Computed values

bismuth orthoborate (P2_1/c), positive charge carriers (holes) by HSE06+SOC → S (300 K, doping 1e+18 cm⁻³) 508 uV/K, S (300 K, doping 1e+19 cm⁻³) 312 uV/K, S (300 K, doping 1e+20 cm⁻³) 137 uV/K, S (300 K, doping 1e+21 cm⁻³) 46 uV/K
MgInGaTe4 (I-4) by r2SCAN+rVV10 and r2SCAN → frequency of the most intense Raman mode 98 1/cm, percent of the area under the Raman spectrum due to the strongest band 54, Raman scattering efficiency of the most intense mode 11000 ×10⁻⁹ per cm per sr, total Raman scattering efficiency 20000 ×10⁻⁹ per cm per sr, mean optical dielectric constant 7.77
Ca2AlTaO6 (P21/c), at 600 K by r²SCAN → upper cut-off frequency enclosing 50% of the integrated spectral thermal conductivity κ(ω) 84 1/cm, upper cut-off frequency enclosing 90% of the integrated spectral thermal conductivity κ(ω) 381 1/cm
AgCuIn2S4 (I-4), 300 K by r²SCAN → lattice thermal conductivity (κl) along [100] 2.5 W/m·K, b-direction phonon thermal conductivity kph 2.5 W/m·K, lattice thermal conductivity κl in the c direction 2.5 W/m·K
PbSbF7 (P-1) by r2SCAN+rVV10 (remark: without LO-TO splitting) → highest optical phonon frequency at Γ 652 1/cm
BaMg(CO3)2 (R-3c), electrons by HSE06+SOC → peak thermoelectric power factor per relaxation time at 300 K for a thermopower magnitude of 100 μV/K or more 6.2 ×10¹⁰ W/(m K² s)
Ga7AlSb8 (F-43m), electron carriers by r2SCAN+SOC (remark: The undoped crystal's own electrons and holes change the coefficient by 10 μV/K or more up to 10¹⁸ per cm³ at 600 K and up to 10¹⁹ at 900 K, and the second set's often at heavier doping and lower temperature too. Those values hang on the gap, and on giving electrons and holes the same relaxation time. r2SCAN usually makes a gap too narrow. HSE06 gives these bands a gap of 0.76 eV) → S (300 K, doping 1e+18 cm⁻³) -158 uV/K, S (300 K, doping 1e+19 cm⁻³) -156 uV/K, S (300 K, doping 1e+20 cm⁻³) -70 uV/K
Th3P4-type Th3Sb4, positive charge carriers (holes) by HSE06+SOC → S (600 K, doping 1e+18 cm⁻³) 23 uV/K, S (600 K, doping 1e+19 cm⁻³) 63 uV/K, S (600 K, doping 1e+20 cm⁻³) 186 uV/K, S (600 K, doping 1e+21 cm⁻³) 74 uV/K
Si3As4 (P-43m), positive charge carriers (holes) by r2SCAN+SOC (remark: The undoped crystal's own electrons and holes change the coefficient by 10 μV/K or more up to 10¹⁸ per cm³ at 600 K and up to 10¹⁹ at 900 K, and the second set's often at heavier doping and lower temperature too. Those values hang on the gap, and on giving electrons and holes the same relaxation time. r2SCAN usually makes a gap too narrow. HSE06 gives these bands a gap of 0.92 eV) → peak relaxation-time-normalized power factor at 300 K 39 ×10¹⁰ W/(m K² s), peak relaxation-time-normalized power factor at 600 K 92 ×10¹⁰ W/(m K² s), peak relaxation-time-normalized power factor at 900 K 160 ×10¹⁰ W/(m K² s)
Fe3O4 (Imma) by PBEsol+U (remark: has imaginary modes; without LO-TO splitting) → highest optical phonon frequency at Γ 653 1/cm; vs measured: Fe3O4 (inverse spinel, Fd-3m): highest zone-centre phonon = 668 cm⁻¹ (A1g Raman mode, Raman spectroscopy)
BaIn2 (Imma), electron carriers by r2SCAN+SOC (remark: The undoped crystal's own electrons and holes change the coefficient by 10 μV/K or more up to 10²⁰ per cm³ at 300 K, up to 10²¹ at 600 K and up to 10²¹ at 900 K, and the second set's often at heavier doping and lower temperature too. Those values, of which some even have their sign reversed, hang on the overlap, and on giving electrons and holes the same relaxation time. r2SCAN can close a real gap. HSE06 gives these bands no gap) → S (300 K, doping 1e+18 cm⁻³) 1 uV/K, S (300 K, doping 1e+19 cm⁻³) 1 uV/K, S (300 K, doping 1e+20 cm⁻³) 1 uV/K, S (300 K, doping 1e+21 cm⁻³) -3 uV/K
Sr2AuSb (Fm-3m), electrons by r2SCAN+SOC (remark: The undoped crystal's own electrons and holes change the coefficient by 10 μV/K or more up to 10¹⁸ per cm³ at 600 K and up to 10¹⁹ at 900 K, and the second set's often at heavier doping and lower temperature too. Those values hang on the gap, and on giving electrons and holes the same relaxation time. r2SCAN usually makes a gap too narrow. HSE06 gives these bands a gap of 0.70 eV) → S (300 K, doping 1e+18 cm⁻³) -468 uV/K, S (300 K, doping 1e+19 cm⁻³) -283 uV/K, S (300 K, doping 1e+20 cm⁻³) -162 uV/K, S (300 K, doping 1e+21 cm⁻³) -79 uV/K